formula & method & remark & result \\
\hline
lone Cu adatom on the Ru-alloyed W(110) surface, with Ru in 25% of top-layer sites & transition-state theory on PBEsol with r2SCAN+rVV10's prefactor & not checked against measurements; the added element's arrangement is assumed & rate per path of hopping in the easiest direction (25 °C) 720000 s⁻¹; rate per path of hopping in the easiest direction (100 °C) 1.3e+07 s⁻¹; rate per path of hopping in the easiest direction (250 °C) 3.7e+08 s⁻¹; rate per path of hopping in the easiest direction (400 °C) 2.3e+09 s⁻¹ \\
zinc adatom on cobalt (0001) & transition-state theory on r2SCAN+rVV10 with RPBE's prefactor & this method missed its lab check on barriers; only a scale, as the barrier is under 3 kT & rate per path of hopping in the easiest direction (25 °C) 6.9e+10 s⁻¹; rate per path of hopping in the easiest direction (100 °C) 1.3e+11 s⁻¹; rate per path of hopping in the easiest direction (250 °C) 2.5e+11 s⁻¹; rate per path of hopping in the easiest direction (400 °C) 3.6e+11 s⁻¹ \\
isolated Mo adatom on Cu(100) under 1.5% biaxial compressive strain & transition-state theory on PBEsol with r2SCAN+rVV10's prefactor & not checked against measurements & rate per path of hopping in the easiest direction (25 °C) 1900 s⁻¹; rate per path of hopping in the easiest direction (100 °C) 130000 s⁻¹; rate per path of hopping in the easiest direction (250 °C) 1.6e+07 s⁻¹; rate per path of hopping in the easiest direction (400 °C) 2.3e+08 s⁻¹ \\
adsorbed Cu monomer on clean θ-TaN(0001) (Ta-terminated) & transition-state theory on rev-vdW-DF2 & the same calculation in r2SCAN+rVV10 missed its lab check on barriers & rate per path of hopping in the easiest direction (25 °C) 2.3e+09 s⁻¹; rate per path of hopping in the easiest direction (100 °C) 9.2e+09 s⁻¹; rate per path of hopping in the easiest direction (250 °C) 4.3e+10 s⁻¹ \\
a single Cu adatom on Rh(111) & transition-state theory on RPBE with PBEsol's prefactor & the same calculation in r2SCAN+rVV10 missed its lab check on barriers & rate per path of hopping in the easiest direction (25 °C) 3.9e+10 s⁻¹; rate per path of hopping in the easiest direction (100 °C) 8.6e+10 s⁻¹ \\
lone Ru adatom on the Si-alloyed Ta(110) surface, with Si in 25% of top-layer sites & transition-state theory on RPBE with r2SCAN+rVV10's prefactor & not checked against measurements; a lower route may have been missed; the added element's arrangement is assumed & rate per path of hopping in the easiest direction (25 °C) 2.6e-09 s⁻¹; rate per path of hopping in the easiest direction (100 °C) 4.8e-05 s⁻¹; rate per path of hopping in the easiest direction (250 °C) 3.4 s⁻¹; rate per path of hopping in the easiest direction (400 °C) 1700 s⁻¹ \\
sulfur adatom on ruthenium (0001) & transition-state theory on r2SCAN+rVV10 & this method missed its lab check on barriers; the program warned about an electronic state & rate per path of hopping in the easiest direction (25 °C) 17000 s⁻¹; rate per path of hopping in the easiest direction (100 °C) 880000 s⁻¹; rate per path of hopping in the easiest direction (250 °C) 8e+07 s⁻¹; rate per path of hopping in the easiest direction (400 °C) 9.9e+08 s⁻¹ \\
Rh/MgO(100) (single adatom, bare surface) & transition-state theory on r2SCAN+rVV10 & this method missed its lab check on barriers & rate per path of hopping in the easiest direction (25 °C) 3.6e+09 s⁻¹; rate per path of hopping in the easiest direction (100 °C) 1.1e+10 s⁻¹; rate per path of hopping in the easiest direction (250 °C) 3.7e+10 s⁻¹ \\
gold adatom on molybdenum (110) & transition-state theory on RPBE with r2SCAN+rVV10's prefactor & the same calculation in r2SCAN+rVV10 missed its lab check on barriers & rate per path of hopping in the easiest direction (25 °C) 9.5e+08 s⁻¹; rate per path of hopping in the easiest direction (100 °C) 3.5e+09 s⁻¹; rate per path of hopping in the easiest direction (250 °C) 1.6e+10 s⁻¹ \\
one germanium atom adsorbed on a graphene sheet & transition-state theory on r2SCAN+rVV10 & this method missed its lab check on barriers; only a scale, as the barrier is under 3 kT & rate per path of hopping in the easiest direction (25 °C) 3.8e+11 s⁻¹; rate per path of hopping in the easiest direction (100 °C) 4.1e+11 s⁻¹; rate per path of hopping in the easiest direction (250 °C) 4.5e+11 s⁻¹; rate per path of hopping in the easiest direction (400 °C) 4.7e+11 s⁻¹ \\
Co/1T-HfS$_{2}$ monolayer (single adatom) & transition-state theory on rev-vdW-DF2 with r2SCAN+rVV10's prefactor & the same calculation in r2SCAN+rVV10 missed its lab check on barriers & rate per path of hopping in the easiest direction (25 °C) 2.2e-05 s⁻¹; rate per path of hopping in the easiest direction (100 °C) 0.068 s⁻¹; rate per path of hopping in the easiest direction (250 °C) 650 s⁻¹; rate per path of hopping in the easiest direction (400 °C) 110000 s⁻¹ \\
a single Pd adatom on bare GaN(10-10) & transition-state theory on r2SCAN+rVV10 & this method missed its lab check on barriers & rate per path of hopping in the easiest direction (25 °C) 38000 s⁻¹; rate per path of hopping in the easiest direction (100 °C) 1.4e+06 s⁻¹; rate per path of hopping in the easiest direction (250 °C) 8.1e+07 s⁻¹; rate per path of hopping in the easiest direction (400 °C) 7.8e+08 s⁻¹ \\
single Cu atom adsorbed on Si(111) with a monolayer of Cl (one atop each top-layer Si atom) & transition-state theory on PBEsol with r2SCAN+rVV10's prefactor & the same calculation in r2SCAN+rVV10 missed its lab check on barriers; only a scale, as the barrier is under 3 kT & rate per path of hopping in the easiest direction (100 °C) 9.3e+10 s⁻¹; rate per path of hopping in the easiest direction (250 °C) 2.2e+11 s⁻¹; rate per path of hopping in the easiest direction (400 °C) 3.5e+11 s⁻¹ \\
Pd/TiN(100) (single adatom, bare surface) & transition-state theory on RPBE with r2SCAN+rVV10's prefactor & the same calculation in r2SCAN+rVV10 missed its lab check on barriers; the program warned about an electronic state & rate per path of hopping in the easiest direction (25 °C) 7.4e+08 s⁻¹; rate per path of hopping in the easiest direction (100 °C) 2.8e+09 s⁻¹; rate per path of hopping in the easiest direction (250 °C) 1.3e+10 s⁻¹ \\
a single Cu adatom on Mg(0001) & transition-state theory on RPBE with r2SCAN+rVV10's prefactor & the same calculation in r2SCAN+rVV10 missed its lab check on barriers; only a scale, as the barrier is under 3 kT & rate per path of hopping in the easiest direction (25 °C) 7e+11 s⁻¹; rate per path of hopping in the easiest direction (100 °C) 8.7e+11 s⁻¹; rate per path of hopping in the easiest direction (250 °C) 1.1e+12 s⁻¹; rate per path of hopping in the easiest direction (400 °C) 1.3e+12 s⁻¹ \\
a single Ru adatom on one layer of pseudomorphic Ru on Ir(111) & transition-state theory on RPBE with r2SCAN+rVV10's prefactor & not checked against measurements; the added element's arrangement is assumed & rate per path of hopping in the easiest direction (25 °C) 5400 s⁻¹; rate per path of hopping in the easiest direction (100 °C) 310000 s⁻¹; rate per path of hopping in the easiest direction (250 °C) 3.2e+07 s⁻¹; rate per path of hopping in the easiest direction (400 °C) 4.2e+08 s⁻¹ \\
Ru monomer on monolayer MoS$_{2}$ & transition-state theory on HSE06//r2SCAN+rVV10 with r2SCAN+rVV10's prefactor & the same calculation in r2SCAN+rVV10 missed its lab check on barriers & rate per path of hopping in the easiest direction (25 °C) 0.021 s⁻¹; rate per path of hopping in the easiest direction (100 °C) 17 s⁻¹; rate per path of hopping in the easiest direction (250 °C) 35000 s⁻¹; rate per path of hopping in the easiest direction (400 °C) 2.4e+06 s⁻¹ \\